Simulation summary

According to GGA-PBEsol, ordered Hf$_{1.75}$Ti$_{1.25}$N$_{4}$ in Pm has a ΔE$_{f}$ of -1.61 eV/atom.
According to DFT-LDA, CaRuSn in P4/nmm has a density of states within about 0.2 eV of the Fermi energy of 0.379 states/eV per atom.
At the r²SCAN+rVV10 level, P substituting for C in PbCO2Cl in C2/m (1 in 8) (remark: doubtful: the cell's symmetry or starting geometry may have kept it from a lower structure) shows a theoretical largest gap near E$_{F}$ of 2.067 eV and a theoretical E$_{LUMO}$ − E$_{HOMO}$ of 1.013 eV.
At the GGA-PBEsol level, a Zr atom occupying a Ti lattice site (Zr$_{Ti}$) (site 2 of 2) in Ti$_{4}$TaV$_{3}$C$_{4}$ in R3m (1 in 8) shows a density of states within about 0.4 eV of the Fermi energy of 0.799 states/eV per atom.
According to LAK, TiSiO$_{4}$ in P6$_{3}$mc (remark: doubtful) has a directional harmonic mean hole mass ⟨1/m$_{h}$*⟩⁻¹ of 1.798 m_0.
At the r2SCAN meta-GGA level, a neutral Sn vacancy in Ag4SnBi in F-43m (24-atom cell) shows a density of states within about 0.4 eV of the Fermi energy of 0.335 states/eV per atom.
At the r2SCAN meta-GGA level, the (001) surface plane of SrAuSn$_{2}$ in Cmcm (7.0 Å film) shows a surface energy of 0.64 J m⁻².
At the r2SCAN meta-GGA level, a neutral Nb-on-Zr antisite (site 1 of 3) in Zr3Nb3C2N4 in P4mm (48-atom cell) shows an avg. 1NN radial relaxation around the defect (+ outward, − inward) of 0.008 angstrom and a displacement d$_{max}$ of the most displaced host atom of 0.048 angstrom.
At the GGA-PBEsol level, Ge$_{6}$S$_{3}$SeTe$_{2}$ in P1 shows a lattice parameter a of 3.939 angstrom, a unit cell dimension b of 7.272 angstrom and a unit-cell parameter c of 10.26 angstrom.
According to GGA-PBEsol, a (11$\bar{2}$0)-cut slab of AlB$_{2}$ (about 8 Å thick, with Cd for the outermost Al) has a mean nearest-neighbor separation of 1.916 angstrom, a distance between the outermost atomic planes of 7.508 angstrom and a distance from a substituted site to the nearest host atom in the film of 2.545 angstrom.
At the HSE06 hybrid DFT level, ordered Cd$_{0.25}$Zn$_{0.75}$S$_{0.5}$Te$_{0.5}$ in P3m1 shows a ΔE$_{f}$ of -0.70 eV/atom.
According to LAK, Lu2Sc2HfN4 in Cm has a density of states within about 0.4 eV of the Fermi energy of 0.335 states/eV per atom.
At the v2-sregTM level, the (11-20) surface of Ti2NbAl3 in P-3m1 (9.0 Å film) shows a density of states within about 0.2 eV of the Fermi energy of 0.866 states/eV per atom.
At the HSE06 hybrid DFT level, As substituting for Si in SrRh2SiGe in Cmme (1 in 6) shows a substitutional energy of 0.24 eV.
According to PET-OMAD-S+D3(BJ) (machine-learned potential), Tl$_{3}$Al$_{3}$Se$_{4}$Te$_{2}$ in Cm has a B$_{0}$ of 33 GPa.
At the SevenNet-0 (machine-learned potential) level, the (10-10) surface of Zr2Ni4ZnAl in P-3m1 (3.5 Å film) shows a surface energy of 2.16 J m⁻².
At the GGA-PBEsol level, a Pd atom occupying a Pt lattice site (Pd$_{Pt}$) (next to 10 Pt and 2 Sc) in ScPt$_{7}$ in Fm$\bar{3}$m (1 in 28) shows a density of states within about 0.4 eV of the Fermi energy of 0.939 states/eV per atom.
At the GGA-PBEsol level, Mg substituting for Zn (site 3 of 3) in CdHg4Zn3S8 in P3m1 (1 in 9) shows a substitutional energy of -1.37 eV.
According to r2SCAN meta-GGA, the (010) surface plane of Ti$_{6}$RuCu$_{5}$ in Cmm2 (6.5 Å film) has a density of states within about 0.2 eV of the Fermi energy of 0.726 states/eV per atom.
At the DFT-LDA level, the (110) surface plane of Ti$_{2}$CoPd in P4/mmm (9.9 Å film) (remark: doubtful: it includes the strain energy of another functional's geometry) shows a surface energy of 2.13 J m⁻².
At the DFT-LDA level, a Sn atom occupying a Ga lattice site (Sn$_{Ga}$) in MoMnFeGa in F$\bar{4}$3m (1 in 8) shows a density of states within about 0.4 eV of the Fermi energy of 0.665 states/eV per atom.
At the GGA-PBEsol level, the (001) surface plane of MgZn$_{2}$ in C2/c (4.8 Å film) shows a workfunction of 3.94 eV.
At the HISS+SOC level, the (010) surface plane of CdTe in Pbca (18.4 Å film) shows an ionisation energy of 5.78 eV. In experiments on CdTe (F-43m), the ionisation energy is 5.8 eV.
At the v2-sregTM level, a sheet of ZrNbSe4 in P2/m (1 layer) shows a density of states within about 0.2 eV of the Fermi energy of 0.454 states/eV per atom.